We ran LDA on an As-on-N substitution (As_N) (site 3 of 3) in Al₂Ga₄N₅P in #146 (substitution level 1/10) (remark: doubtful: it includes the strain energy of another functional's geometry) and found that its substitution energy is 3.35 eV.

When a Zr-on-Hf substitution (Zr_Hf) (15-fold site) in Hf₃Se in #63 (substitution level 1/18) is calculated with PBEsol, the substitution energy is -0.23 eV.

When an Au-on-Pt substitution (Au_Pt) (site 3 of 5) in Cu₅Pt₇ in #5 (substitution level 1/21) is calculated with r2SCAN, the substitution energy is 0.28 eV.

We ran PBEsol on Au on a lattice site (Au_Ni) in hexagonal close-packed Ni (substitution level 1/36) and found that its substitution energy is 0.68 eV.

We ran r²SCAN+D3(BJ) on an As-on-S substitution (As_S) in Cd₃SSe₂ in #9 (substitution level 1/6) (remark: doubtful: it includes the strain energy of another functional's geometry) and found that its substitution energy is 2.58 eV.

When a Hg-on-Na substitution (Hg_Na) in CsNaSe in #129 (substitution level 1/8) is calculated with HSE06 (remark: doubtful: it includes the strain energy of another functional's geometry), the substitution energy is 2.13 eV.

When a Hg-on-Ga substitution (Hg_Ga) in Al₃Ga₂NiSc₃ in #157 (substitution level 1/6) is calculated with PBEsol, the substitution energy is 0.66 eV.

We ran PBEsol on zinc-site boron (site 1 of 2) in MgHgZn$_{2}$Te$_{4}$ in I-4 (1 of 8 replaced) (remark: doubtful) and found that its substitution energy is 2.58 eV.

We ran SevenNet-0 (machine-learned potential) on a N-on-O substitution (N_O) (site 1 of 3) in CaO₄Se in #64 (substitution level 1/16) and found that its substitution energy is 4.44 eV.

We ran PBEsol on a La-on-Y substitution (La_Y) in Ba₂CaTe₄Y in #10 (substitution level 1/4) and found that its substitution energy is -0.32 eV.

We ran PBEsol on a Sr-on-La substitution (Sr_La) in BLaPt₂ in #153 (substitution level 1/9) and found that its substitution energy is 0.62 eV.

When a Mg-on-W substitution (Mg_W) in tungstenite (S₂W) in #194 (substitution level 1/8) is calculated with LDA (remark: doubtful: it includes the strain energy of another functional's geometry), the substitution energy is 3.72 eV.